Computed values

- the aqueous cleavage of the Si-C bond of Si(OH)3-CH3 (a cluster model of a low-k organosilicate) by HF, 4 further explicit waters, etchant at 1 mol/L, a second alternative to the lowest path found, dissociative path: LC-ωPBE-D3(BJ)/SMD//B3LYP-D4 (remark: this method missed its lab check; rough, as a constrained structure stands in for a saddle) ΔG‡(25 °C, largest rise from reactants or any earlier minimum) 183.9 kJ/mol
- borophosphosilicate glass (Si28B6P4O75, B:P:Si = 3:2:14), reaction P=O + H2 → P(H)-OH of one molecule with one P=O bond, at one 1.46 Å bond picked for a low transition state, with the attacked P bonded to O at 1.46, O at 1.56, O at 1.57 and O at 1.58 Å, and the double bond's O to 1 P: r²SCAN on r²SCAN+rVV10 geometries (remark: not checked against measurements; the glass is a bond-switching model) energy of the pre-reaction complex relative to the gas-phase molecule and the bare glass 0.30 eV
- ScCp adsorbed on Al/Sc-terminated Al3Sc(111) precovered with 6.9 Sc per nm², in-plane cell area 1.16 nm²: rev-vdW-DF2 net adsorbate charge (Bader partitioning of the electron density) 0.23 e, change in surface work function after adsorption 0.07 eV, harmonic ν_max of the adsorbate 3130 1/cm
- the reactant complex of the gas-phase ligand exchange MoO2(acac)2 + Al(CH3)2Cl → MoO2(acac)Cl + Al(acac)(CH3)2, singlet; acac: acetylacetonate: ωB97X-V Al-O bond distance (bond that forms during the reaction) 3.50 Å, MBO of the Al–O bond that forms in the reaction 0.00
- HfZrO4 (space group P-1), Re on the Hf site, alloy with ordered site occupancies, growth conditions best suited to forming the defect, μ_Re − μ_Re(elemental) = 0 eV, μ_Hf − μ_Hf(elemental) = -6.48 eV: r²SCAN with HSE06 band edges (remark: not checked against measurements) formation energy at the VBM for charge state +3 -4.94 eV, formation energy at the VBM for charge state +2 -3.54 eV, formation energy at the VBM for charge state +1 -1.62 eV, formation energy at the VBM for charge state 0 1.35 eV, formation energy at the VBM for charge state -1 5.81 eV, formation energy at the VBM for charge state -2 10.69 eV
- hydroxylated (-111) face of monoclinic-phase ZrO2 bearing 4.5 bridging OH groups per square nanometer, C atom (bonded to 2 H, C and Ga; C-C 1.53 Å, C-Ga 1.98 Å; one of 2 alike) of intact adsorbed GaEt3, adsorbed at a surface density of 0.75 × 10¹⁴ per cm²: HSE06 ΔSCF on r²SCAN+rVV10 geometries (remark: its lab check passed, but had no case like this; a bond of the surface opens) C 1s core ionization energy (relative to the vacuum level of the surface with no adsorbate, calibrated using one experimental peak) 288.02 eV
- β-Si3N4(0001) (OH: 6.0 nm⁻², NH: 6.0 nm⁻²), etch step (*N)2Si(OH)2 + H2O(g) → (*N)Si(OH)3 + *NH (H2O breaking the Si-N back bond; once the site has reacted with 1 H2O; the site also has a dative bond to *NH2), simulation cell of 1.50 nm²: HSE06-D3(BJ)//r²SCAN+rVV10 (remark: not checked against measurements; the surface is metastable, as it has a lower form) adsorption energy ΔE_ads of the unreacted species (more negative = more strongly bound) -0.74 eV
- bare Pt(111) surface, surface Pt atom (bonded to 9 Pt, and to Si of the adsorbate; 0.2 Å above the adsorbate-free surface's top heavy atom) beside the adsorbed product of the step SiCl4 → SiCl3* + Cl*, adsorbed at a surface density of 0.94 × 10¹⁴ per cm²: r²SCAN+rVV10 (remark: the program warned about the relaxation's electronic state; the product may have lower forms) shortest Pt–Pt bond length 2.71 Å, longest Pt–Pt bond length 2.89 Å, platinum–silicon bond distance to the adsorbate 2.25 Å